diamond cubic Si (space group Fd-3m), Ge_Si–v_Si pair, net spin 0 μB at charge 0 and 1 μB at charge -1, in a metastable form at charge -1 by HISS (remark: the spin is unsure; a lower electronic state was found; from an extrapolated curve; such barriers missed their lab check, and real ones can be far lower) => classical electron-capture energy barrier from the crossing of the configuration-coordinate curves, initial charge 0 0.09 eV
wurtzite GaN, Ir_i center, net spin 1 μB at charge +2 and 0 μB at charge +1 by HSE06 (remark: one charge is never the lowest (negative U); such barriers missed their lab check, and real ones can be far lower) => classical electron-capture energy barrier from the crossing of the configuration-coordinate curves, initial charge +2 0.99 eV, non-radiative electron-capture barrier by Marcus theory, starting from charge state +2 1.16 eV, classical thermal barrier for hole capture from the 1D configuration-coordinate model, starting charge state +1 0.08 eV, non-radiative hole-capture barrier by Marcus theory, starting from charge state +1 0.05 eV
zinc-blende SiGe, Pt_Si center, an ordered alloy, net spin 2 μB at charge 0 and 1 μB at charge -1 by HSE06 (remark: the same atoms are lower as another defect; the spin is unsure; from an extrapolated curve; such barriers missed their lab check, and real ones can be far lower) => classical electron-capture energy barrier from the crossing of the configuration-coordinate curves, initial charge 0 0.14 eV, classical thermal barrier for hole capture from the 1D configuration-coordinate model, starting charge state -1 0.35 eV
β-Si3N4, O_N center, on the N site with 3 Si neighbours at a mean 1.73 Å, net spin 0 μB at charge +1 and 1 μB at charge 0 by DD-r2SCAN (remark: one charge is never the lowest (negative U); one vibration describes it poorly; from an extrapolated curve; such barriers missed their lab check, and real ones can be far lower) => classical electron-capture energy barrier from the crossing of the configuration-coordinate curves, initial charge +1 0.15 eV, non-radiative electron-capture barrier by Marcus theory, starting from charge state +1 0.03 eV, non-radiative hole-capture barrier by Marcus theory, starting from charge state 0 0.25 eV